DFT results

ordered RbBr0.5Cl0.5 (space group R-3m, no. 166) by r2SCAN+rVV10 -> formation energy -2.13 eV atom⁻¹
ScF3 (space group P6/mmm, no. 191) by r²SCAN -> ab-plane hole mass 6.4 mₑ, hole effective mass along [001] 2.4 mₑ
BaScPt2Ga2 (space group P-3m1, no. 164) by r²SCAN (remark: metallic, and in good metals electrons carry most of the heat) -> B/G 3.49, longitudinal sound velocity 3.58 km s⁻¹, transverse wave speed cT 1.63 km s⁻¹, average sound velocity 1.84 km s⁻¹, Debye temp. 196 K, κ_min 0.49 W/(m·K)
In3UI2Br6 (space group C2/m, no. 12) by r2SCAN+U -> nearest-neighbour In–I distance 2.81 Å, nearest-neighbour In–Br distance 2.86 Å, nearest-neighbour U–Br distance 2.87 Å
Ag2PbGaF8 (space group P2/m, no. 10) by HSE -> maximum absolute local magnetic moment on Ag (atomic-sphere integration) 0.33 Bohr magnetons, maximum absolute local magnetic moment on F (atomic-sphere integration) 0.12 Bohr magnetons
Tl2MoCl6 (space group I4/mmm) by r2SCAN+U+rVV10 shifted to the HSE06 gap -> index of refraction at 589 nm for light polarized perpendicular to the c-axis 2.55, index of refraction for c-polarized light (589 nm) 2.20
Tl2ErBr5 (space group C2/c) by r2SCAN+rVV10 -> energy separation ΔE to the next valence band 0.00 eV
Ca3Pd4Sb4 (space group Immm, no. 71) by r²SCAN -> ε1 at 633 nm 4.3, imaginary part of the relative permittivity at 633 nm 12
monoclinic SrIrO3 by HSE -> maximum absolute local magnetic moment on Ir (atomic-sphere integration) 0.59 Bohr magnetons, maximum absolute local magnetic moment on O (atomic-sphere integration) 0.20 Bohr magnetons
K2Al2O(PO4)2 (space group P-1, no. 2) by r2SCAN shifted to the HSE06 gap -> refractive index at 589 nm in a direction 29° from the a axis 1.52, index of refraction at 589 nm for light polarized 46° from the c-axis 1.52, index of refraction at 589 nm for light polarized 44° from the c-axis 1.53
Cr3Rh7 (space group C2/m) by r²SCAN -> normalized volume derivative of the magnetic moment, (V/M)(dM/dV) 1.55, modulus of hydrostatic compression 222 GPa
Cs2PbI3Cl (space group Immm, no. 71) by r2SCAN+rVV10 -> average electron effective mass 0.21 mₑ
CaTh(PO4)2 (space group P-1) by r2SCAN + SOC -> spin splitting ΔEVB 0.00 meV, k-linear spin-splitting coefficient of the valence band 0.00 eV Å, conduction-band spin splitting 0.00 meV, k-linear conduction-band spin-splitting coefficient 0.00 eV Å
BaIr3Ge2 (space group P6/mmm) by r²SCAN -> computed VBM–CBM gap 0.00 eV
MgFeTiO4 (space group P4_122, no. 91) by r2SCAN+U shifted to the HSE06 gap -> computed absorption onset energy minus bandgap 0.04 eV, photon energy at which the direct absorption coefficient reaches 10 μm⁻¹ 2.71 eV, 589 nm absorption coefficient due to k-conserving transitions 0.00 per μm, maximum theoretical PV efficiency for a 0.5-micrometer-thick absorber (direct absorption only) 10.6 %
Li2TlNbS4 (space group I-42m, no. 121) by r²SCAN -> mean Bader basin volume V_Bader of Li 4.2 Å^3, mean Bader basin volume V_Bader of Tl 29.8 Å^3, mean Bader basin volume V_Bader of Nb 14.1 Å^3, mean Bader basin volume V_Bader of S 34.6 Å^3
AgHgBr4 (space group C2/m, no. 12) by r2SCAN+rVV10 -> formation energy -0.39 eV atom⁻¹
Cu2AuSnSe4 (space group I-42m, no. 121) by r²SCAN -> interband ε2 at 0.5 eV 11, interband ε2 at 0.75 eV 15, interband ε2 at 1 eV 5.8, interband ε2 at 1.25 eV 4.7, interband ε2 at 1.5 eV 7.9, interband ε2 at 2 eV 4.7
Y2CoGaC (space group P4/mmm, no. 123) by r2SCAN + SOC -> orbital moment μL of Co for spins parallel to the c axis 0.075 Bohr magnetons, m_orb(Co) for M ∥ a 0.051 Bohr magnetons
Sr2Ga3Sn (space group Fmmm, no. 69) by r²SCAN -> occupation n_5p per Sn atom 3.3, EF-referenced center of mass of the occupied Sn 5p partial DOS -2.45 eV
Na5AgBr6 (space group C2/m, no. 12) by r2SCAN+rVV10 -> formation energy relative to the convex hull 7 meV per atom, cohesive energy 3.04 eV atom⁻¹, crystallographic density Dx 3.85 g/cm³
AgCuF3 (space group I4/mmm, no. 139) by HSE -> computed Eg (direct) 2.73 eV
C11H11N3O2 (space group Cc, no. 9) by r2SCAN + SOC -> spin splitting ΔEVB 0.00 meV, conduction-band spin splitting 0.00 meV
CaRh2In3 (space group Cmcm, no. 63) by r²SCAN -> mean Bader basin volume V_Bader of Ca 14.9 Å^3, mean Bader basin volume V_Bader of Rh 22.2 Å^3, mean Bader basin volume V_Bader of In 22.5 Å^3